We ran r²SCAN on an Al vacancy near the SiO2/polar-Al0.25Ga0.75N interfaces (d = 3.1 Å from interface 1 on the Al0.25Ga0.75N side, metal-polar Al0.25Ga0.75N (0001) contacting SiO2, 4×N coordination) (remark: one site in one model; a metastable level in HSE06; the defect moves or rebonds away from this site; not converged with the cell's size; the same calculation in HSE06 missed its lab check) and found that its transition level above valence band of Al0.25Ga0.75N (+3/+2) is 0.63 eV. When an interstitial B atom in silicon-I (defect charge of -1) is calculated with r²SCAN (remark: rough, as its electronic state depends on the k-points), the on-site force constant of B (softest direction) is 7.9 eV/Å², the on-site force constant of B (intermediate direction) is 10.0 eV/Å² and the on-site force constant of B (stiffest direction) is 23.4 eV/Å². When an interstitial H atom neighboring substitutional Sc on the Zr site in baddeleyite (zirconia) (charge +1, spin 1/2, about C1 symmetry, nucleus: Sc with 7 O at 2.11 to 2.27 Å and 1 H at 2.28 Å, part of the defect, 2.27 Å from the atom with the most spin) is calculated with DD-PBE0 on HSE06 geometries (remark: a lower, rearranged state exists), the net spin on the atom (in its Voronoi cell) is -0.010 electrons. When substitutional Hf on the Si site neighboring substitutional B on the Si site in β-silicon nitride (ground-state configuration in each charge state) is calculated with r²SCAN (remark: not checked against measurements), the relaxation volume (charge 0) is 4.4 Å³. We ran r²SCAN+rVV10 on a Si atom (in a molecule with no bond to the surface; bonded to 2 N and 2 C) of intact adsorbed SiMe2(NMe2)2 on surface-hydroxylated (0001) α-Al2O3 (areal density of bridging OH = 15.3 nm⁻²) (areal coverage of 0.73 per square nanometer) and found that its shortest bond length Si-N is 1.74 Å, its longest bond length Si-N is 1.75 Å, its shortest bond length Si-C is 1.86 Å, its longest bond length Si-C is 1.88 Å and its height above the adsorbate-free surface's top heavy atom is 3.6 Å. We ran r²SCAN with semicore states on a Ga atom (bonded to 4 O at 1.79 to 1.92 Å) (the higher in coupling of 2 such) in amorphous Ga-Zn oxide (Ga:Zn = 2:1) (defect-free, quenched sample 7) (remark: such values missed their lab check; a learned potential made the glass; the sign means little, as η is near 1) and found that its quadrupole coupling C_Q of ⁷¹Ga is -22.5 MHz. We ran r²SCAN on an O atom (bonded to 2 In and 1 Ga; 3.26 Å from the defect) at interstitial H (charge -1; as a hydroxyl; nearest metals In at 2.6 Å, In at 2.7 Å, Ga at 2.7 Å, In at 2.8 Å and In at 3.0 Å) in amorphous indium gallium zinc oxide with an atomic ratio of In:Ga:Zn = 2:1:2 (remark: not checked against measurements; a learned potential made the glass; it may ionize in a larger cell; metals trap two of the electrons, and in HSE06 such forms are almost never as stable as charge +1; includes a lasting rearrangement of the glass; without the cell's charged background, about 0.2 eV higher per unit of positive charge; with the core hole its sign may differ) and found that its initial-state O 1s binding-energy shift (relative to its element's mean in the defect-free film) is -0.14 eV and its initial-state O 1s binding-energy shift (relative to the same atom without the defect) is 0.11 eV. We ran optB88-vdW//rev-vdW-DF2 on HCHO on Ir(111) in the presence of preadsorbed EtCp (1.9 ligands/nm²) (periodic surface cell of 1.61 square nanometres) (remark: the same calculation in rev-vdW-DF2 missed its lab check on clean surfaces; an adsorbed state may be short-lived; the clean surface's cell may differ in width) and found that its change in adsorption energy from the clean surface (positive if weaker) is 0.05 eV. When a short-circuited Ru(0001)/ZrO2(111)/Ru(0001) capacitor with a polar Pca2_1 film (6 cation planes thick, hcp Ru strained to fit the film, abrupt single-domain model, polarization counted from cubic fluorite, with 1/2 O removed and 1/2 F added for each outermost cation at its top interface, polarized toward the top interface) is calculated with r²SCAN+rVV10 (remark: not checked against measurements), the out-of-plane zero-field polarization of the structure in the film's middle (counted from cubic fluorite) is 34.1 μC/cm², the electric displacement field in the film's middle is 34.6 μC/cm², the out-of-plane strain in the film's middle (relative to the bulk at the same in-plane lattice) is 0.0 % and the mean out-of-plane polar cation-anion offset in the bulk is 0.17 Å. When Ti migration by the vacancy mechanism in Ni2Al3 (space group P-3m1) (on Al's site, paired with a vacancy of Al, rich limits set by the pure elements or spontaneous vacancies, ignoring other compounds) is calculated with RPBE on r²SCAN geometries (remark: the same calculation in r2SCAN missed its lab check; an upper bound; diffusion in real samples may be far faster), the activation energy of diffusion with equilibrium vacancies (Ni-rich) is 2.38 eV and the activation energy of diffusion with equilibrium vacancies (Al-rich) is 3.37 eV. We ran ωB97M-V/SMD//B3LYP-D4 on the aqueous cleavage of the In-P bond of In(OH)2(H2O)-PH2 (a cluster model of InP) by water (6 further explicit waters, in pure water, hydrolysis) (remark: this method missed its lab check; the metal has fewer neighbors than in many solids, so may react far more easily than its film; the metal may hold too few waters; ωB97M-V's barriers on metals are below measured ones) and found that its gas-phase electronic part of the Gibbs energy barrier at 25 °C is 152.8 kJ/mol, its continuum solvation part of the Gibbs energy barrier at 25 °C is -33.2 kJ/mol, its zero-point part of the Gibbs energy barrier at 25 °C is -19.9 kJ/mol, its thermal enthalpy part of the Gibbs energy barrier at 25 °C is 1.2 kJ/mol and its entropic (-TΔS) part of the Gibbs energy barrier at 25 °C is -4.6 kJ/mol. We ran rev-vdW-DF2 on Hf(NH2)F3 adsorbed on Hf/N-terminated HfN(100) and found that its shortest bond from adsorbate Hf to surface N is 2.02 Å, its shortest bond from adsorbate Hf to surface Hf is 3.14 Å, its shortest bond from adsorbate F to surface Hf is 2.27 Å, its shortest bond from adsorbate N to surface Hf is 2.36 Å, its longest Hf-F bond length within the adsorbate is 2.08 Å and its Hf-N bond length within the adsorbate is 2.17 Å. When an O vacancy neighboring substitutional La on the Zr site in ordered Hf0.5Zr0.5O2 (space group Pc, monoclinic) (polar orthorhombic phase, Hf and Zr in alternate (001) planes, charge -3, on the O site with 2 Zr at 2.04 to 2.16 Å and 1 Hf at 2.13 Å, atom: O with 2 Hf at 2.09 to 2.21 Å, 1 Zr at 2.16 Å and 1 La at 2.53 Å, 2.5 Å from the defect) is calculated with HSE06 ΔSCF on r²SCAN geometries (remark: such values missed their lab check), the core-level O 1s binding-energy shift (relative to the same site in the perfect crystal) is -0.78 eV and the core-level O 1s binding-energy shift (relative to the mean over O's sites in the perfect crystal) is -0.55 eV. We ran HSE06 ΔSCF on r²SCAN+rVV10 geometries on a C atom (in C6H18HfN3; bonded to 3 H and N; one of 2 alike) of the adsorbed product of the step O-Hf(NEtMe)3* + NH3 → O-Hf(NH2)(NEtMe)2* + HNEtMe (earlier: Hf(NEtMe)4 binds at O-H and loses NEtMe as HNEtMe) on hydroxylated α-cristobalite SiO2(101) (single silanols, 4.9 OH/nm²) (areal coverage of 0.61 per square nanometer) (remark: not checked against measurements; the product may have lower forms) and found that its core-level C 1s binding-energy shift (relative to C bonded to 3 H and N in gaseous Hf(NEtMe)4, a mean over 4 such atoms) is -0.05 eV. When a Zn atom (bonded to 4 O; 3.39 Å from the defect) at interstitial H (charge -1; as H on metal; nearest metals Zn at 1.7 Å, Ga at 1.7 Å, Zn at 2.7 Å, Zn at 3.0 Å and Zn at 3.1 Å) in amorphous Ga-Zn oxide (Ga:Zn = 1:2) is calculated with r²SCAN (remark: such values missed their lab check; a learned potential made the glass; usually not the lowest form at this charge), the quadrupole coupling C_Q of ⁶⁷Zn is 23.4 MHz and the field-gradient asymmetry η is 0.61. We ran HSE on polar Pca2₁ HfO2 with cation-site fractions of 6.25% Al and 3.12% Mo (fully relaxed, single Hf29Al2MoO64 SQS) (remark: not checked against measurements) and found that its theoretical band gap (counting any defect levels) is 3.44 eV. When the reaction Al(C2H5)2* + CuCl* → Al(C2H5)2Cl* + Cu* on Al/Cu-terminated η2-CuAl(001) (axes b < c < a) is calculated with rev-vdW-DF2 (remark: this method missed its lab check; the path's real top is probably higher; only an estimate, as no saddle converged), the activation barrier from the separately adsorbed reactants is 0.58 eV. When a free-standing 0.45 nm thick (101) film of Al3Hf (space group I4/mmm) (D022 structure, 5 atomic layers, both faces Al-terminated and cut 0.90 Å above the next Al layer, 300 K, current along [010]) is calculated with PBEsol + non-self-consistent spin-orbit coupling on rescaled r²SCAN geometries (remark: not checked against measurements), the ballistic conductance per width is 4.66 G₀/nm, the ballistic conductance per cross-sectional area is 0.806 ×10¹⁵ S/m², the ratio to the bulk's ballistic conductance per area is 1.57 and the ratio to the bulk's conductivity (at the same constant relaxation time) is 1.42. We ran ωB97X-D3(BJ) on gaseous NbF4(OtBu) (name: (tert-butoxo)tetrafluoroniobium) and found that its largest F-Nb-O angle is 113 degrees. We ran r²SCAN+rVV10//rev-vdW-DF2 on SiH3SiH2 on the (0001) surface of ruthenium precovered with 5.9 chlorine atoms per nm² (periodic surface cell of 1.02 square nanometres) (remark: the same calculation in rev-vdW-DF2 missed its lab check on clean surfaces; an adsorbate has partly split) and found that its formation energy (against SiH4(g) and H2(g)) is -3.15 eV. We ran r²SCAN + transition-state theory on an O vacancy in amorphous In-Zn oxide (In:Zn = 1:2) (156-atom sample no. 5) (remark: a learned potential made the glass; not checked against measurements; corrected for the glass's own relaxation) and found that its log10 of the defect's diffusivity in cm²/s (at 200 °C, Fermi level at the conduction band minimum, with trapping at charge 0) is -13.8 and its log10 of the defect's diffusivity in cm²/s (at 400 °C, Fermi level at the conduction band minimum, with trapping at charge 0) is -9.9. When La on Ti's site in amorphous TiB2 (mean over sites) is calculated with RPBE on r²SCAN geometries (remark: not checked against measurements; a learned potential made the glass), the substitution energy (against bulk La and bulk Ti) is 3.25 eV. When a shorted capacitor of polar (Pca21) Hf0.5Zr0.5O2 (001) between C-ended TiC(111) electrodes (8 cation planes thick, ordered alloy, rock-salt TiC strained to fit the film, single domain, polarization counted from cubic fluorite) is calculated with TASK on r²SCAN+rVV10 geometries (remark: the same calculation in r2SCAN+rVV10 missed its lab check; an electrode reconstructed; an interface reacted; includes any change in the interface's bonding), the change in the electron barrier on polarization switching (pointing away from the electrode minus toward it) is -0.50 eV. When a Zn atom (bonded to 4 O; to 5 O without the defect; 2.53 Å from the defect) at an O vacancy (charge +2; the missing O was bonded to 4 Zn; nearest metals Zn at 2.5 Å, Zn at 2.6 Å, Zn at 2.6 Å, Zn at 2.9 Å and Zn at 3.0 Å) in amorphous indium gallium zinc oxide with an atomic ratio of In:Ga:Zn = 5:1:6 is calculated with r²SCAN (remark: such values missed their lab check; a learned potential made the glass), the quadrupole coupling C_Q of ⁶⁷Zn is 43.5 MHz and the field-gradient asymmetry η is 0.07.